Calculated properties

| formula | symmetry | case | theory | remark | result |
|---|---|---|---|---|---|
| (11-20) face of 4H-SiC, initially bare, after uptake of 3.7 F per square nanometre | - | 1.07 nm² cell | r²SCAN+rVV10 | - | Q<sub>Bader</sub> (mean, before modification) of surface Si that ends up bonded to 1 added F 2.76 e; Q<sub>Bader</sub> (mean, after modification) of surface Si bonded to 1 added F 3.07 e; ⟨d(Si–C)⟩ of the intact back bonds before modification for surface Si bonded to 1 of the added F atoms 1.796 angstrom; average backbond length to C after the modification for surface Si bound to 1 of the added F (intact backbonds only) 1.847 angstrom |
| cubic diamond (C) | - | Cr on a lattice site (CrC), charge -1, spin 1/2, about D2d symmetry, nucleus: C with 4 C at 1.50 to 1.56 Å, 2.57 Å from the atom with the most spin, mean of 8 alike | DD-PBE0 on HSE06 geometries | - | isotropic ¹³C hyperfine coupling constant 4.35 MHz; b(¹³C) (where A∥ = a + 2b) 1.35 MHz; Voronoi atomic spin population ρ 0.004 electrons |
| V_Si + 4H complex near the amorphous SiO<sub>2</sub>/amorphous InGaZnO<sub>4</sub> interface | - | 1.8 Å into the amorphous SiO2 from interface 1 | r2SCAN | one site in one model; includes a wider rearrangement of the stack; not checked against measurements | binding energy, positive = bound, referenced to 4 separate H interstitial atoms 4.1 Å into the amorphous SiO<sub>2</sub>, at E<sub>F</sub> = E<sub>V</sub>(a-InGaZnO<sub>4</sub>) 2.35 eV; E<sub>b</sub> (positive = bound) vs. 4 isolated interstitial H atoms 4.1 Å into a-SiO<sub>2</sub>, E<sub>F</sub> at midgap of a-InGaZnO<sub>4</sub> 5.96 eV |
| amorphous In-Ga-Zn oxide (In:Ga:Zn = 4:1:1) | - | O atom (bonded to 2 In and 1 Ga; to 3 In and 1 Ga without the defect; 2.90 Å from the defect) at an O vacancy holding one H (charge +1; as H on metal; the missing O was bonded to 3 In; nearest metals In at 2.1 Å, In at 2.2 Å, In at 2.2 Å, In at 3.0 Å and In at 3.5 Å) | r2SCAN | such values missed their lab check; a learned potential made the glass; the sign means little, as η is near 1 | ¹⁷O NMR quadrupolar coupling parameter C_Q 3.26 MHz; EFG asymmetry parameter η 0.98 |
| bare Al(111) | - | ordered monolayer of the phosphonic acid C2H7O3P (R-PO(OH)2 → RPO3H* + ½ H2, R = ethyl), 3.63 molecules per nm², 1 per cell | optB88-vdW on rev-vdW-DF2 geometries | this kind of calculation missed its lab check; such changes were mostly too negative; noisy by about 0.05 eV; a thicker slab binds a little more weakly | coating-induced work function change -1.63 eV |
| GaSb | F-43m, #216 | in tension along [100], other stresses relaxed | r2SCAN | not checked against measurements | engineering tensile strain at peak stress 27.5 % |
| bilayer of MoSiGeN4 (N-Ge-N-Mo-N-Si-N from the bottom) on MoSiGeN4 (N-Si-N-Mo-N-Ge-N from the bottom) in AbBcBbA BcCaCcB stacking | - | sites lettered from the bottom, anions in capitals | r²SCAN+rVV10 | not checked against measurements | spacing of the atomic planes bounding the van der Waals gap 2.852 angstrom; potential step (top vacuum minus bottom vacuum) 89.7 mV; interlayer shear phonon frequency with the layers treated as rigid 18.2 cm^-1; out-of-plane rigid-layer mode frequency 31.9 cm^-1; interlayer electrostatic potential difference (top minus bottom, averaged over each layer's atoms) 88.1 mV; interlayer charge transfer (electrons moved from the lower to the upper layer) -1.58 ×10¹² cm⁻² |
| GaN(0001) with an overlayer of Al<sub>2</sub>O<sub>3</sub> | - | O atom (bonded to 2 Al at 1.85 to 1.90 Å and 1 Ga at 1.92 Å; 4.5 Å from the defect's centre; 0.8 Å into the amorphous Al2O3 from the interface at the Ga face (0001) of GaN) at an N vacancy (charge +1; 1.5 Å into the GaN from the interface at the Ga face (0001) of GaN) in a stack | PBEsol ΔSCF on HSE06 geometries | atoms' shifts narrowly missed their lab check; one small model of the interface; the glass has partly ordered; includes a wider rearrangement of the stack; atoms move off their sites | O 1s chemical shift relative to the same atom in the absence of the defect 0.09 eV; O 1s ΔBE, initial-state part (with defect minus without, same atom) 0.13 eV; final-state contribution to the O 1s core-level shift relative to the same atom without the defect -0.04 eV |
| a 4-atom Zn cluster on TiN(111), with a full layer of O in the places of the next N | - | lowest form found, unreacted with the surface | RPBE | the same calculation in r2SCAN+rVV10 missed its lab check; a larger cell may hold a lower, longer shape; an idealized termination | cluster binding energy per atom vs. separated adatoms on the surface (positive = bound) 0.28 eV; reaction energy for cluster(N) → cluster(N−1) + isolated adatom, all adsorbed 0.46 eV; energy per metal atom referenced to the bulk phase of the metal 0.45 eV; E<sub>b</sub>/n relative to isolated gas-phase atoms (positive = bound) 0.29 eV; binding energy relative to separate adsorbed clusters of 2 and 2 atoms (positive if bound) 1.04 eV |
| O vacancy near the a-SiO<sub>2</sub>/monolayer-MoS<sub>2</sub> interface | - | 4.0 Å into the amorphous SiO2 from interface 2, at a site bonded to 2 Si | HSE06+D3(BJ) | one site in one model; one charge is only metastable; this method missed its lab check; includes rebonding | mass-weighted atomic displacement on charge capture or emission, ΔQ (+1/0) 15.4 amu^½ Å |
| the gas-phase dissociative electron attachment e⁻ + PH(NEt2)2 → P(NEt2)2 + H⁻ | - | - | r²SCAN-D4//ωB97X-D3(BJ) | not checked against measurements | 0 K thermochemical threshold energy 2.33 eV |
| amorphous Ga-Zn oxide (Ga:Zn = 1:2) | - | O atom (neighbours Zn at 1.94 Å (which has 3 O), Ga at 1.95 Å (4 O), Zn at 2.02 Å (4 O), Zn at 2.14 Å (5 O); 3.47 Å from the defect) at an O vacancy (charge +2; the missing O was bonded to 1 Ga and 3 Zn; nearest metals Zn at 2.3 Å, Zn at 2.4 Å, Zn at 2.7 Å, Ga at 3.0 Å and Ga at 3.5 Å) | r²SCAN ΔSCF | not checked against measurements; a learned potential made the glass; without the cell's charged background, about 0.2 eV higher per unit of positive charge | ΔBE(O 1s) relative to the O mean in the defect-free film 0.38 eV |
| AlN (10-10) facet with one Al–NH<sub>2</sub> bond per top Al and one N–H bond per top N | - | reaction N-H* + Ti(OiPr)4 → N-Ti(OiPr)3* + iPrOH (first ligand exchange), 0.93 nm² cell | HSE06-D3(BJ)//r²SCAN+rVV10 | - | calculated pre-reaction bandgap of the thin slab with surface states included 4.90 eV; highest occupied level of the slab relative to the vacuum level before the reaction -5.94 eV; lowest unoccupied orbital energy of the unreacted slab on the vacuum scale -1.05 eV; calculated electronic gap of the thin slab model with its surface states following the reaction and release of any volatile product 4.78 eV; highest occupied orbital energy E<sub>HOMO</sub> of the reacted slab (vacuum level at zero, any gaseous product desorbed) -6.24 eV; lowest unoccupied eigenvalue of the final-state slab (E<sub>vac</sub> = 0, any gas-phase product removed) -1.46 eV |
| reaction of gaseous Ta((CH<sub>3</sub>)<sub>3</sub>CN)(N(CH<sub>3</sub>)<sub>2</sub>)3 and SiHCl<sub>3</sub> to Ta((CH<sub>3</sub>)<sub>3</sub>CN)(N(CH<sub>3</sub>)<sub>2</sub>)2(SiCl<sub>3</sub>) plus HN(CH<sub>3</sub>)<sub>2</sub> | - | - | ωB97X-D3(BJ) | - | Ta–N bond distance (reacting bond, first reactant) 2.00 angstrom; Mayer bond order of the reacting Ta-N bond in the first reactant 1.06; q(Ta) (Hirshfeld, reactant 1) 0.67 e; H–Si bond length (reacting bond, second reactant) 1.47 angstrom; Mayer bond order of the reacting H-Si bond in the second reactant 0.94 |
| interstitial H near the interface of amorphous La2O3 on amorphous SiO2 | - | 3.1 Å into the amorphous La2O3 from interface 1, bonded to 1 La + 1 O at charge +1, bonded to 3 La at charge -1, Fermi level at the VBM of amorphous La2O3, against H2 molecules | HSE06 | one site in one model; not checked against measurements | formation energy (q = +1) -3.04 eV; formation energy (q = -1) 3.62 eV |
| La-doped InGaZnO<sub>4</sub> (R3m, 11.1% of Zn sites substituted, 1.4×10²¹ cm⁻³) | - | crystal with Ga and Zn in separate layers, periodic array of neutral dopants, at the undoped r2SCAN lattice, no spin-orbit coupling | r2SCAN | the same calculation in HSE06 missed its lab check | c-axis optical effective mass of the undoped host at the same electron density in the rigid-band approximation 0.519 m_0; in-plane (⊥ c) electron optical mass for the rigid-band host at equal carrier concentration 0.444 m_0 |